Calculated properties

Formula  Case  Functional  Remark  Result
a free-standing (101) film of 8 cation layers cut from polar orthorhombic (Pca21) Hf0.5Zr0.5O2  polar axis c, Hf and Zr in alternate planes, with 1 × (O replaced by 2 F) on each face per 37 Å² cell  HSE06 on r2SCAN+rVV10 geometries  not checked against measurements; includes the effect of the field from its faces' net charge; the bare film is only metastable; it may have no barrier to the lower form; only metastable  substitution energy per O replaced with 2 F, relative to the clean slab, with HF as reactant and H$_{2}$O as by-product (negative if exothermic) -3.164 eV
unsupported 8-cation-layer (101) slab cleaved from ferroelectric o-ZrO$_{2}$ (Pca21)  c as the polar axis, uptake of 1 HF per surface in a 37 Å² cell  one-shot HSE06 on r2SCAN+rVV10 orbitals and geometries  not checked against measurements; includes the effect of the field from its faces' net charge; the bare film is only metastable; it may have no barrier to the lower form; only metastable  total-energy change on adsorption per HF added to the pristine slab (negative if stabilizing) -2.690 eV
a free-standing (101) film of 5 cation layers cut from tetragonal (P42/nmc) HfO2  indexed on a 3.6 × 3.6 × 5.2 Å cell, with 4 × (O replaced by 2 F) on each face per 45 Å² cell  PBEsol on r2SCAN+rVV10 geometries  not checked against measurements; the bare film is only metastable; it may have no barrier to the lower form; only metastable  substitution energy per O replaced with 2 F, relative to the clean slab, with HF as reactant and H$_{2}$O as by-product (negative if exothermic) -1.450 eV